Calculated properties

According to a collision-limit estimate on CCSD(T)//PBE0-D3(BJ), the gas-phase reaction Pt(PF3)3 → Pt(PF3)2 + PF3 (remark: not checked against measurements) has an upper-bound log10 k(p→∞) at 200 °C, with k in s⁻¹ of 6.0, an upper-bound log10 k(p→∞) at 300 °C, with k in s⁻¹ of 8.3 and an upper-bound log10 k(p→∞) at 400 °C, with k in s⁻¹ of 9.9.

At the level of a collision-limit estimate on ωB97M(2)//PBE0-D3(BJ), the gas-phase reaction Hf(NMe2)(OMe)3 → Hf(OMe)3 + NMe2 (remark: not checked against measurements) shows an upper-bound log10 k(p→∞) at 200 °C, with k in s⁻¹ of -22.1, an upper-bound log10 k(p→∞) at 300 °C, with k in s⁻¹ of -14.9 and an upper-bound log10 k(p→∞) at 400 °C, with k in s⁻¹ of -9.8.